Computed values

With SevenNet-l3i5+D3(BJ) (machine-learned potential), we obtain for Rh_Ti in Sn2TiO4 in P4_2/mbc (1 of 4 replaced) a substitution energy E_sub of 6.60 eV.
With r²SCAN, we obtain for a neutral Li interstitial in Ge6STe5 in P1 (24-atom cell, from the pure elements) (remark: doubtful: it includes the strain energy of another functional's geometry) an E_form of -0.34 eV.
With HSE, we obtain for Y2TeSe2 in C2/m an atomic volume of 30.9 Å³/atom.
Calculations on Ba4C2N4Br2ICl in P1 with TM yield an electron effective mass m* of 0.48 m_0.
With PET-OMat-S (machine-learned potential), we obtain for the (110) surface of Hf4MnFe3 in P4/mmm (8.8 Å film) a surface energy per unit area of 2.07 J/m^2.
Calculations on a (001)-oriented BaAgCrTe3 surface in P2_1/m (9.5 Å thin film) with HISS (remark: doubtful) yield a work function Φ of 5.58 eV.
Calculations on W3Ag in Immm with EAM (force field) (remark: doubtful: it relaxed to a cell whose proportions differ from the given one's by over 8%) yield a softest optical mode frequency at q = 0 (negative if unstable) of 103.1 cm⁻¹.
Calculations on the (110) surface of Ti4AuIn3 in P4/mmm (10.4 Å film) with r²SCAN yield a surface energy per unit area of 1.40 J/m^2.